Relaxed structures from a DFT study of these cases:
- a 2-atom Bi cluster on β-Si3N4(10-10) with 4.5 NH2 and 4.5 NH per nm²
- a single Bi adatom on β-Si3N4(10-10) with 4.5 NH2 and 4.5 NH per nm²
- a 3-atom Bi cluster on β-Si3N4(10-10) with 4.5 NH2 and 4.5 NH per nm²
- a 4-atom Bi cluster on β-Si3N4(10-10) with 4.5 NH2 and 4.5 NH per nm²
- a 5-atom Bi cluster on β-Si3N4(10-10) with 4.5 NH2 and 4.5 NH per nm²
- a 6-atom Bi cluster on β-Si3N4(10-10) with 4.5 NH2 and 4.5 NH per nm²

They can include metastable forms and reference structures, such as a clean host or a free molecule. Learned potentials proposed many of the starting structures, and made any amorphous part.

A slab (Bi2H30N54Si36), relaxed in r2SCAN+rVV10 with the first 48 atoms held:
122
Lattice="11.5584 0 0 -1.5723 11.451 0 0 0 27.6" pbc="T T F"
H 10.956 0.417 2
H 8.768 2.326 2
H 6.58 4.234 2
H 4.391 6.142 2
H 2.203 8.051 2
H 0.014 9.96 2
H 4.838 0.961 3.159
H 2.649 2.87 3.159
H 0.461 4.778 3.159
H 9.831 6.686 3.159
H 7.642 8.595 3.159
H 5.454 10.504 3.159
Si 10.872 0.317 3.477
Si 8.683 2.225 3.477
Si 6.495 4.134 3.477
Si 4.306 6.042 3.477
Si 2.118 7.951 3.477
Si -0.071 9.859 3.477
N 5.232 0.477 3.956
N 9.247 0.663 3.975
N 3.044 2.386 3.956
N 7.058 2.571 3.975
N 0.855 4.294 3.956
N 4.87 4.48 3.975
N 10.225 6.203 3.956
N 2.681 6.388 3.975
N 8.037 8.111 3.956
N 0.493 8.297 3.975
N 5.848 10.02 3.956
N 9.863 10.205 3.975
N 0.355 1.511 4.179
N 9.725 3.42 4.179
N 7.536 5.328 4.179
N 5.348 7.237 4.179
N 3.159 9.145 4.179
N 0.971 11.054 4.179
Si 1.998 1.186 4.629
Si -0.19 3.095 4.629
Si 9.18 5.004 4.629
Si 6.991 6.912 4.629
Si 4.803 8.82 4.629
Si 2.614 10.729 4.629
Si 6.138 1.516 4.997
Si 3.95 3.425 4.997
Si 1.761 5.333 4.997
Si -0.427 7.242 4.997
Si 8.943 9.15 4.997
Si 6.754 11.059 4.997
N 2.874 4.418 5.946
N 0.686 6.324 5.94
N 10.055 8.231 5.936
N 7.867 10.139 5.947
N 7.256 0.605 5.952
N 5.069 2.511 5.95
N 2.12 1.269 6.362
N -0.068 3.176 6.359
N 9.302 5.089 6.357
N 7.103 6.996 6.352
N 4.917 8.907 6.359
N 2.732 10.815 6.361
Si 3.239 0.352 7.318
Si 1.054 2.262 7.314
Si 10.429 4.178 7.307
Si 8.229 6.086 7.299
Si 6.039 7.987 7.308
Si 3.851 9.896 7.316
Si 7.385 0.727 7.682
Si 5.192 2.64 7.679
Si 2.999 4.554 7.672
Si 0.817 6.455 7.664
Si 10.182 8.356 7.655
Si 7.995 10.26 7.674
N 4.632 4.215 8.145
N 2.449 6.134 8.148
N 0.258 8.03 8.117
N 9.635 9.926 8.141
N 9.025 0.387 8.155
N 6.835 2.309 8.176
N 4.148 1.428 8.308
N 1.959 3.338 8.305
N -0.213 5.238 8.298
N 9.141 7.154 8.264
N 6.941 9.062 8.298
N 4.759 10.975 8.305
N 0.159 1.23 8.389
N 9.529 3.143 8.373
N 7.328 5.058 8.366
N 5.145 6.956 8.373
N 2.95 8.874 8.392
N 0.771 10.776 8.401
Si 7.904 3.506 8.837
Si 5.696 5.383 8.847
Si 1.308 9.186 8.844
Si 10.073 1.574 8.852
Si 3.52 7.297 8.868
Si -0.878 11.104 8.851
H 2.312 2.901 9.146
H 0.161 4.784 9.122
H 4.492 0.991 9.152
H 9.274 6.872 9.229
H 7.179 8.691 9.21
H 5.072 10.556 9.171
N 1.149 8.855 10.53
N -1.156 10.947 10.549
N 9.843 1.491 10.568
N 7.897 3.5 10.598
N 5.638 5.116 10.554
N 3.494 7.06 10.576
H 10.168 0.595 10.923
H 4.699 5.231 10.921
H 0.293 8.426 10.853
H -1.25 10.008 10.911
H 8.221 2.602 10.962
H 6.974 3.772 10.95
H 2.637 7.41 10.991
H 10.372 2.202 11.066
H 6.248 5.746 11.076
H 4.286 7.46 11.065
H 0.999 0.033 11.178
H 1.495 9.51 11.216
Bi 9.615 5.131 11.656
Bi 8.476 7.539 12.029

A slab (Bi2H30N54Si36), relaxed in r2SCAN+rVV10 with the first 48 atoms held:
122
Lattice="11.5584 0 0 -1.5723 11.451 0 0 0 27.6" pbc="T T F"
H 10.956 0.417 2
H 8.768 2.326 2
H 6.58 4.234 2
H 4.391 6.142 2
H 2.203 8.051 2
H 0.014 9.96 2
H 4.838 0.961 3.159
H 2.649 2.87 3.159
H 0.461 4.778 3.159
H 9.831 6.686 3.159
H 7.642 8.595 3.159
H 5.454 10.504 3.159
Si 10.872 0.317 3.477
Si 8.683 2.225 3.477
Si 6.495 4.134 3.477
Si 4.306 6.042 3.477
Si 2.118 7.951 3.477
Si -0.071 9.859 3.477
N 5.232 0.477 3.956
N 9.247 0.663 3.975
N 3.044 2.386 3.956
N 7.058 2.571 3.975
N 0.855 4.294 3.956
N 4.87 4.48 3.975
N 10.225 6.203 3.956
N 2.681 6.388 3.975
N 8.037 8.111 3.956
N 0.493 8.297 3.975
N 5.848 10.02 3.956
N 9.863 10.205 3.975
N 0.355 1.511 4.179
N 9.725 3.42 4.179
N 7.536 5.328 4.179
N 5.348 7.237 4.179
N 3.159 9.145 4.179
N 0.971 11.054 4.179
Si 1.998 1.186 4.629
Si -0.19 3.095 4.629
Si 9.18 5.004 4.629
Si 6.991 6.912 4.629
Si 4.803 8.82 4.629
Si 2.614 10.729 4.629
Si 6.138 1.516 4.997
Si 3.95 3.425 4.997
Si 1.761 5.333 4.997
Si -0.427 7.242 4.997
Si 8.943 9.15 4.997
Si 6.754 11.059 4.997
N 7.25 0.599 5.945
N 5.062 2.508 5.945
N 2.874 4.416 5.945
N 0.692 6.333 5.94
N 10.055 8.232 5.946
N 7.867 10.139 5.947
N 2.125 1.267 6.358
N -0.064 3.18 6.361
N 9.307 5.091 6.36
N 7.107 6.986 6.356
N 4.925 8.898 6.359
N 2.739 10.808 6.359
Si 3.244 0.347 7.313
Si 1.054 2.251 7.308
Si 10.417 4.166 7.312
Si 8.229 6.07 7.309
Si 6.044 7.978 7.31
Si 3.858 9.889 7.312
Si 7.373 0.731 7.671
Si 5.187 2.639 7.672
Si 3.005 4.548 7.667
Si 0.81 6.46 7.664
Si 10.181 8.367 7.669
Si 7.99 10.27 7.674
N 9.007 0.394 8.144
N 6.821 2.31 8.143
N 4.635 4.217 8.144
N 2.443 6.121 8.141
N 0.256 8.032 8.139
N 9.625 9.938 8.158
N 4.14 1.43 8.301
N 1.951 3.34 8.299
N -0.196 5.215 8.325
N 9.15 7.143 8.275
N 6.945 9.059 8.298
N 4.756 10.971 8.302
N 0.162 1.219 8.374
N 9.529 3.122 8.37
N 7.348 5.039 8.386
N 5.157 6.945 8.385
N 2.97 8.85 8.383
N 0.78 10.758 8.377
Si 10.087 1.547 8.851
Si 7.904 3.458 8.86
H 0.408 4.601 8.875
Si 5.715 5.367 8.859
Si 3.524 7.271 8.852
Si 1.339 9.183 8.854
Si -0.849 11.097 8.856
H 4.465 1.014 9.164
H 2.259 2.936 9.176
H 9.274 6.873 9.242
H 7.212 8.682 9.196
H 5.086 10.552 9.161
N 10.027 1.264 10.553
N 7.856 3.181 10.561
N 5.669 5.09 10.563
N 3.474 6.991 10.554
N 1.261 8.916 10.561
N -0.891 10.848 10.568
H 9.099 1.444 10.925
H 0.385 9.263 10.949
H 9.755 11.09 10.945
H 6.962 3.432 10.972
H 4.766 5.334 10.959
H 2.552 7.083 10.964
H 10.678 1.838 11.081
H 8.602 3.613 11.094
H 6.39 5.572 11.088
H 4.133 7.526 11.106
H 2.03 9.303 11.093
H -0.201 11.398 11.069
Bi -0.541 5.862 11.33
Bi 1.106 4.07 12.399

A slab (Bi2H30N54Si36), relaxed in r2SCAN+rVV10 with the first 48 atoms held:
122
Lattice="11.5584 0 0 -1.5723 11.451 0 0 0 27.6" pbc="T T F"
H 10.956 0.417 2
H 8.768 2.326 2
H 6.58 4.234 2
H 4.391 6.142 2
H 2.203 8.051 2
H 0.014 9.96 2
H 4.838 0.961 3.159
H 2.649 2.87 3.159
H 0.461 4.778 3.159
H 9.831 6.686 3.159
H 7.642 8.595 3.159
H 5.454 10.504 3.159
Si 10.872 0.317 3.477
Si 8.683 2.225 3.477
Si 6.495 4.134 3.477
Si 4.306 6.042 3.477
Si 2.118 7.951 3.477
Si -0.071 9.859 3.477
N 5.232 0.477 3.956
N 9.247 0.663 3.975
N 3.044 2.386 3.956
N 7.058 2.571 3.975
N 0.855 4.294 3.956
N 4.87 4.48 3.975
N 10.225 6.203 3.956
N 2.681 6.388 3.975
N 8.037 8.111 3.956
N 0.493 8.297 3.975
N 5.848 10.02 3.956
N 9.863 10.205 3.975
N 0.355 1.511 4.179
N 9.725 3.42 4.179
N 7.536 5.328 4.179
N 5.348 7.237 4.179
N 3.159 9.145 4.179
N 0.971 11.054 4.179
Si 1.998 1.186 4.629
Si -0.19 3.095 4.629
Si 9.18 5.004 4.629
Si 6.991 6.912 4.629
Si 4.803 8.82 4.629
Si 2.614 10.729 4.629
Si 6.138 1.516 4.997
Si 3.95 3.425 4.997
Si 1.761 5.333 4.997
Si -0.427 7.242 4.997
Si 8.943 9.15 4.997
Si 6.754 11.059 4.997
N 7.25 0.599 5.946
N 5.061 2.507 5.944
N 2.873 4.417 5.944
N 0.691 6.333 5.941
N 10.056 8.233 5.945
N 7.866 10.14 5.949
N 2.127 1.269 6.359
N -0.062 3.181 6.362
N 9.307 5.09 6.359
N 7.105 6.984 6.355
N 4.926 8.898 6.358
N 2.74 10.809 6.359
Si 3.242 0.344 7.311
Si 1.051 2.25 7.308
Si 10.415 4.166 7.313
Si 8.227 6.067 7.308
Si 6.043 7.974 7.31
Si 3.858 9.886 7.31
Si 7.372 0.727 7.673
Si 5.184 2.635 7.67
Si 3 4.545 7.667
Si 0.806 6.454 7.667
Si 10.174 8.359 7.67
Si 7.986 10.266 7.677
N 6.814 2.302 8.145
N 4.629 4.211 8.14
N 2.439 6.118 8.146
N 0.252 8.026 8.145
N 9.004 0.391 8.153
N 9.62 9.932 8.158
N 4.136 1.427 8.308
N 1.952 3.332 8.313
N -0.195 5.208 8.327
N 9.147 7.136 8.27
N 6.94 9.055 8.3
N 4.752 10.968 8.305
N 0.159 1.212 8.367
N 9.523 3.119 8.364
N 7.341 5.033 8.38
N 5.153 6.938 8.38
N 2.965 8.845 8.374
N 0.775 10.755 8.372
Si 3.524 7.271 8.85
Si 1.336 9.18 8.844
Si -0.855 11.09 8.85
Si 10.087 1.549 8.852
Si 7.897 3.454 8.855
H 0.398 4.6 8.892
Si 5.711 5.36 8.856
H 4.505 0.979 9.137
H 2.358 2.858 9.111
H 9.25 6.884 9.247
H 7.208 8.677 9.2
H 5.095 10.539 9.154
N 10.049 1.299 10.56
N 7.842 3.174 10.557
N 5.648 5.076 10.556
N 3.481 7.014 10.558
N 1.271 8.926 10.559
N -0.896 10.839 10.56
H 9.15 1.573 10.95
H 6.914 3.347 10.93
H 0.382 9.247 10.939
H 9.745 11.037 10.949
H 4.745 5.315 10.953
H 2.582 7.235 10.972
H 10.773 1.797 11.066
H 8.493 3.748 11.085
H 6.373 5.541 11.094
H 4.207 7.491 11.079
H 2.019 9.371 11.077
H -0.217 11.386 11.076
Bi -0.375 6.078 11.447
Bi 8.871 7.071 12.313

A slab (Bi2H30N54Si36), relaxed in PBEsol with the first 48 atoms held:
122
Lattice="11.5584 0 0 -1.5723 11.451 0 0 0 27.6" pbc="T T F"
H 10.956 0.417 2
H 8.768 2.326 2
H 6.58 4.234 2
H 4.391 6.142 2
H 2.203 8.051 2
H 0.014 9.96 2
H 4.838 0.961 3.159
H 2.649 2.87 3.159
H 0.461 4.778 3.159
H 9.831 6.686 3.159
H 7.642 8.595 3.159
H 5.454 10.504 3.159
Si 10.872 0.317 3.477
Si 8.683 2.225 3.477
Si 6.495 4.134 3.477
Si 4.306 6.042 3.477
Si 2.118 7.951 3.477
Si -0.071 9.859 3.477
N 5.232 0.477 3.956
N 9.247 0.663 3.975
N 3.044 2.386 3.956
N 7.058 2.571 3.975
N 0.855 4.294 3.956
N 4.87 4.48 3.975
N 10.225 6.203 3.956
N 2.681 6.388 3.975
N 8.037 8.111 3.956
N 0.493 8.297 3.975
N 5.848 10.02 3.956
N 9.863 10.205 3.975
N 0.355 1.511 4.179
N 9.725 3.42 4.179
N 7.536 5.328 4.179
N 5.348 7.237 4.179
N 3.159 9.145 4.179
N 0.971 11.054 4.179
Si 1.998 1.186 4.629
Si -0.19 3.095 4.629
Si 9.18 5.004 4.629
Si 6.991 6.912 4.629
Si 4.803 8.82 4.629
Si 2.614 10.729 4.629
Si 6.138 1.516 4.997
Si 3.95 3.425 4.997
Si 1.761 5.333 4.997
Si -0.427 7.242 4.997
Si 8.943 9.15 4.997
Si 6.754 11.059 4.997
N 0.689 6.328 5.946
N 10.056 8.23 5.944
N 7.259 0.609 5.958
N 5.072 2.516 5.956
N 2.878 4.422 5.952
N 7.868 10.141 5.955
N 2.125 1.269 6.369
N -0.06 3.179 6.365
N 9.312 5.097 6.362
N 7.105 6.998 6.354
N 4.921 8.909 6.364
N 2.735 10.816 6.369
Si 3.244 0.356 7.334
Si 1.06 2.265 7.327
Si 10.439 4.188 7.318
Si 8.237 6.093 7.307
Si 6.044 7.99 7.318
Si 3.856 9.901 7.329
Si 7.388 0.731 7.693
Si 5.195 2.643 7.691
Si 3.004 4.557 7.684
Si 0.821 6.457 7.677
Si 10.187 8.358 7.668
Si 7.998 10.262 7.686
N 0.265 8.035 8.132
N 9.029 0.39 8.174
N 6.839 2.313 8.19
N 4.637 4.219 8.168
N 2.455 6.138 8.162
N 9.638 9.929 8.159
N 4.155 1.427 8.341
N 1.97 3.334 8.337
N -0.19 5.226 8.331
N 9.149 7.154 8.284
N 6.937 9.067 8.325
N 4.759 10.98 8.337
N 0.165 1.233 8.41
N 9.535 3.147 8.383
N 7.335 5.064 8.378
N 5.153 6.961 8.393
N 2.96 8.88 8.419
N 0.779 10.783 8.436
Si 10.078 1.579 8.878
Si 7.911 3.512 8.852
Si 5.705 5.389 8.877
Si 3.527 7.298 8.895
Si 1.314 9.188 8.877
Si -0.876 11.105 8.883
H 4.6 0.918 9.11
H 2.425 2.823 9.1
H 0.293 4.692 9.06
H 5.169 10.489 9.136
H 7.212 8.662 9.224
H 9.217 6.913 9.28
N 9.846 1.514 10.601
N 7.901 3.51 10.619
N 5.67 5.133 10.593
N 3.495 7.048 10.607
N 1.157 8.836 10.566
N -1.18 10.936 10.582
H 0.284 8.405 10.879
H -1.34 9.985 10.923
H 10.226 0.626 10.959
H 8.235 2.596 10.979
H 6.963 3.814 10.96
H 4.722 5.292 10.962
H 2.615 7.417 10.995
H 10.362 2.263 11.079
H 6.304 5.783 11.092
H 4.279 7.488 11.095
H -0.571 11.43 11.234
H 1.489 9.505 11.259
Bi 9.632 5.104 11.576
Bi 8.482 7.492 12.062

A slab (Bi2H30N54Si36), relaxed in rev-vdW-DF2 with the first 48 atoms held:
122
Lattice="11.5584 0 0 -1.5723 11.451 0 0 0 27.6" pbc="T T F"
H 10.956 0.417 2
H 8.768 2.326 2
H 6.58 4.234 2
H 4.391 6.142 2
H 2.203 8.051 2
H 0.014 9.96 2
H 4.838 0.961 3.159
H 2.649 2.87 3.159
H 0.461 4.778 3.159
H 9.831 6.686 3.159
H 7.642 8.595 3.159
H 5.454 10.504 3.159
Si 10.872 0.317 3.477
Si 8.683 2.225 3.477
Si 6.495 4.134 3.477
Si 4.306 6.042 3.477
Si 2.118 7.951 3.477
Si -0.071 9.859 3.477
N 5.232 0.477 3.956
N 9.247 0.663 3.975
N 3.044 2.386 3.956
N 7.058 2.571 3.975
N 0.855 4.294 3.956
N 4.87 4.48 3.975
N 10.225 6.203 3.956
N 2.681 6.388 3.975
N 8.037 8.111 3.956
N 0.493 8.297 3.975
N 5.848 10.02 3.956
N 9.863 10.205 3.975
N 0.355 1.511 4.179
N 9.725 3.42 4.179
N 7.536 5.328 4.179
N 5.348 7.237 4.179
N 3.159 9.145 4.179
N 0.971 11.054 4.179
Si 1.998 1.186 4.629
Si -0.19 3.095 4.629
Si 9.18 5.004 4.629
Si 6.991 6.912 4.629
Si 4.803 8.82 4.629
Si 2.614 10.729 4.629
Si 6.138 1.516 4.997
Si 3.95 3.425 4.997
Si 1.761 5.333 4.997
Si -0.427 7.242 4.997
Si 8.943 9.15 4.997
Si 6.754 11.059 4.997
N 10.057 8.232 5.947
N 7.258 0.606 5.962
N 5.07 2.513 5.96
N 2.875 4.419 5.956
N 0.687 6.325 5.951
N 7.869 10.14 5.958
N 2.122 1.271 6.371
N -0.066 3.178 6.369
N 9.303 5.091 6.367
N 7.104 6.997 6.362
N 4.918 8.907 6.369
N 2.734 10.816 6.37
Si 3.249 0.364 7.337
Si 1.064 2.274 7.334
Si 10.438 4.19 7.328
Si 8.239 6.096 7.321
Si 6.049 7.997 7.329
Si 3.861 9.907 7.336
Si 7.4 0.744 7.699
Si 5.208 2.656 7.696
Si 3.014 4.57 7.689
Si 0.832 6.47 7.681
Si 10.196 8.371 7.673
Si 8.009 10.277 7.692
N 0.278 8.051 8.135
N 9.045 0.409 8.176
N 6.855 2.331 8.192
N 4.652 4.237 8.162
N 2.47 6.156 8.166
N 9.655 9.948 8.163
N 4.159 1.444 8.334
N 1.971 3.354 8.331
N -0.202 5.254 8.322
N 9.152 7.169 8.292
N 6.952 9.078 8.322
N 4.769 10.992 8.331
N 0.18 1.253 8.44
N 9.55 3.166 8.427
N 7.349 5.081 8.421
N 5.166 6.98 8.428
N 2.971 8.898 8.447
N 0.793 10.799 8.454
Si 10.09 1.591 8.903
Si 7.919 3.522 8.89
Si 5.711 5.399 8.898
Si 3.535 7.313 8.919
Si 1.323 9.202 8.893
Si -0.861 11.12 8.9
H 4.493 1.01 9.195
H 2.311 2.921 9.19
H 0.144 4.815 9.177
H 5.066 10.581 9.217
H 9.268 6.895 9.271
H 7.163 8.722 9.257
N 9.847 1.489 10.627
N 5.631 5.111 10.612
N 3.485 7.051 10.634
N 1.148 8.848 10.584
N -1.149 10.95 10.606
N 7.892 3.493 10.658
H 0.276 8.42 10.897
H 10.182 0.584 10.975
H 8.227 2.586 11.019
H 6.955 3.76 11.007
H 4.676 5.228 10.964
H 2.608 7.397 11.034
H -1.263 10.001 10.962
H 10.378 2.204 11.136
H 4.268 7.468 11.143
H 1.021 0.025 11.244
H 6.235 5.749 11.15
H 1.492 9.506 11.282
Bi 9.616 5.175 11.741
Bi 8.447 7.595 12.083

A slab (Bi3H30N54Si36, net moment 1 μB), relaxed in r2SCAN+rVV10 with the first 48 atoms held:
123
Lattice="11.5584 0 0 -1.5723 11.451 0 0 0 27.6" pbc="T T F"
H 10.956 0.417 2
H 8.768 2.326 2
H 6.58 4.234 2
H 4.391 6.142 2
H 2.203 8.051 2
H 0.014 9.96 2
H 4.838 0.961 3.159
H 2.649 2.87 3.159
H 0.461 4.778 3.159
H 9.831 6.686 3.159
H 7.642 8.595 3.159
H 5.454 10.504 3.159
Si 10.872 0.317 3.477
Si 8.683 2.225 3.477
Si 6.495 4.134 3.477
Si 4.306 6.042 3.477
Si 2.118 7.951 3.477
Si -0.071 9.859 3.477
N 5.232 0.477 3.956
N 9.247 0.663 3.975
N 3.044 2.386 3.956
N 7.058 2.571 3.975
N 0.855 4.294 3.956
N 4.87 4.48 3.975
N 10.225 6.203 3.956
N 2.681 6.388 3.975
N 8.037 8.111 3.956
N 0.493 8.297 3.975
N 5.848 10.02 3.956
N 9.863 10.205 3.975
N 0.355 1.511 4.179
N 9.725 3.42 4.179
N 7.536 5.328 4.179
N 5.348 7.237 4.179
N 3.159 9.145 4.179
N 0.971 11.054 4.179
Si 1.998 1.186 4.629
Si -0.19 3.095 4.629
Si 9.18 5.004 4.629
Si 6.991 6.912 4.629
Si 4.803 8.82 4.629
Si 2.614 10.729 4.629
Si 6.138 1.516 4.997
Si 3.95 3.425 4.997
Si 1.761 5.333 4.997
Si -0.427 7.242 4.997
Si 8.943 9.15 4.997
Si 6.754 11.059 4.997
N 7.25 0.597 5.942
N 5.064 2.51 5.944
N 0.69 6.326 5.948
N 10.055 8.232 5.942
N 7.865 10.141 5.943
N 2.882 4.424 5.95
N 2.114 1.264 6.353
N -0.068 3.176 6.357
N 9.307 5.087 6.36
N 7.12 6.995 6.359
N 4.93 8.907 6.357
N 2.739 10.816 6.353
Si 3.237 0.348 7.306
Si 1.052 2.253 7.308
Si 10.428 4.167 7.311
Si 8.244 6.083 7.309
Si 6.057 7.997 7.306
Si 3.862 9.904 7.304
Si 7.381 0.729 7.667
Si 5.183 2.628 7.669
Si 2.997 4.542 7.68
Si 0.809 6.457 7.677
Si 10.181 8.371 7.668
Si 7.995 10.281 7.669
N 9.017 0.41 8.138
N 6.824 2.307 8.129
N 0.258 8.036 8.138
N 9.629 9.948 8.132
N 4.639 4.209 8.161
N 2.447 6.121 8.172
N 4.137 1.43 8.273
N 1.947 3.34 8.285
N -0.235 5.249 8.307
N 9.143 7.156 8.308
N 6.962 9.062 8.301
N 4.773 10.97 8.285
N 0.165 1.222 8.382
N 9.534 3.136 8.383
N 7.349 5.036 8.377
N 5.154 6.947 8.359
N 2.966 8.865 8.363
N 0.777 10.766 8.378
Si 7.899 3.453 8.832
Si 5.718 5.375 8.818
Si 3.525 7.299 8.831
Si 1.334 9.192 8.85
Si 10.095 1.557 8.859
Si -0.852 11.095 8.856
H 9.528 6.699 9.125
H 7.313 8.628 9.144
H 2.158 3.002 9.219
H 0.103 4.816 9.158
H 4.976 10.642 9.218
H 4.238 1.181 9.251
N 7.799 3.163 10.526
N 10.051 1.289 10.564
N 5.638 5.281 10.592
N 3.528 7.121 10.565
N 1.273 8.903 10.553
N -0.916 10.798 10.555
H 6.89 2.961 10.919
H 4.898 5.956 10.852
H 2.585 7.17 10.941
H 0.351 9.126 10.919
H 9.729 11.006 10.945
H 9.164 1.569 10.969
H 6.519 5.583 10.998
H 4.041 7.879 11.008
H 10.801 1.739 11.078
H 1.946 9.441 11.088
H -0.218 11.303 11.092
H 8.343 3.729 11.162
Bi 4.541 1.011 12.091
Bi 2.132 2.74 12.104
Bi 4.734 3.845 12.643

A slab (Bi3H30N54Si36, net moment 1 μB), relaxed in r2SCAN+rVV10 with the first 48 atoms held:
123
Lattice="11.5584 0 0 -1.5723 11.451 0 0 0 27.6" pbc="T T F"
H 10.956 0.417 2
H 8.768 2.326 2
H 6.58 4.234 2
H 4.391 6.142 2
H 2.203 8.051 2
H 0.014 9.96 2
H 4.838 0.961 3.159
H 2.649 2.87 3.159
H 0.461 4.778 3.159
H 9.831 6.686 3.159
H 7.642 8.595 3.159
H 5.454 10.504 3.159
Si 10.872 0.317 3.477
Si 8.683 2.225 3.477
Si 6.495 4.134 3.477
Si 4.306 6.042 3.477
Si 2.118 7.951 3.477
Si -0.071 9.859 3.477
N 5.232 0.477 3.956
N 9.247 0.663 3.975
N 3.044 2.386 3.956
N 7.058 2.571 3.975
N 0.855 4.294 3.956
N 4.87 4.48 3.975
N 10.225 6.203 3.956
N 2.681 6.388 3.975
N 8.037 8.111 3.956
N 0.493 8.297 3.975
N 5.848 10.02 3.956
N 9.863 10.205 3.975
N 0.355 1.511 4.179
N 9.725 3.42 4.179
N 7.536 5.328 4.179
N 5.348 7.237 4.179
N 3.159 9.145 4.179
N 0.971 11.054 4.179
Si 1.998 1.186 4.629
Si -0.19 3.095 4.629
Si 9.18 5.004 4.629
Si 6.991 6.912 4.629
Si 4.803 8.82 4.629
Si 2.614 10.729 4.629
Si 6.138 1.516 4.997
Si 3.95 3.425 4.997
Si 1.761 5.333 4.997
Si -0.427 7.242 4.997
Si 8.943 9.15 4.997
Si 6.754 11.059 4.997
N 7.257 0.603 5.95
N 5.063 2.509 5.947
N 2.875 4.418 5.946
N 0.684 6.322 5.946
N 10.061 8.235 5.945
N 7.872 10.147 5.951
N 2.121 1.271 6.359
N -0.065 3.18 6.359
N 9.296 5.083 6.352
N 7.1 6.986 6.353
N 4.925 8.904 6.357
N 2.742 10.815 6.358
Si 3.25 0.36 7.308
Si 1.065 2.275 7.312
Si 10.423 4.175 7.307
Si 8.229 6.073 7.304
Si 6.044 7.982 7.31
Si 3.867 9.901 7.31
Si 7.38 0.74 7.678
Si 5.191 2.65 7.675
Si 3.007 4.555 7.672
Si 0.812 6.456 7.669
Si 10.183 8.357 7.669
Si 7.99 10.273 7.678
N 6.827 2.317 8.144
N 2.45 6.135 8.134
N 9.019 0.402 8.172
N 4.641 4.229 8.151
N 0.263 8.034 8.152
N 9.635 9.941 8.15
N 4.149 1.434 8.301
N 1.971 3.342 8.299
N -0.228 5.25 8.279
N 9.127 7.163 8.267
N 6.941 9.067 8.295
N 4.766 10.979 8.302
N 0.172 1.237 8.392
N 9.534 3.144 8.378
N 7.347 5.048 8.385
N 5.157 6.961 8.396
N 2.978 8.87 8.389
N 0.778 10.764 8.367
Si 3.521 7.282 8.849
Si 1.341 9.191 8.841
Si -0.852 11.112 8.817
Si 10.092 1.576 8.857
Si 7.901 3.472 8.86
Si 5.72 5.383 8.873
H 4.452 1.03 9.177
H 2.262 2.949 9.183
H 7.204 8.687 9.196
H 5.077 10.567 9.172
H -0.161 5.03 9.262
H 9.201 6.943 9.253
N 3.433 6.969 10.545
N 10.089 1.367 10.577
N 7.843 3.182 10.561
N 5.697 5.123 10.576
N 1.213 9.061 10.554
N -0.924 10.914 10.589
H 6.921 3.379 10.938
H 2.508 6.911 10.947
H -0.054 10.497 10.938
H 9.154 1.487 10.956
H 10.665 2.063 11.044
H 4.811 5.374 10.999
H 0.601 8.367 10.973
H 0.414 0.322 11.07
H 8.507 3.731 11.099
H 6.449 5.575 11.085
H 2.026 9.216 11.128
H 4.033 7.508 11.156
Bi 8.848 9.553 11.644
Bi 9.906 6.834 11.974
Bi 10.248 8.825 14.092
